DFT results

[LDA] HfPt4Se10 (space group P-3m1), neutral Pt interstitial, 45-atom cell: near-Fermi-level density of states (DOS, window half-width ≈ 0.4 eV) = 0.235 states/eV per atom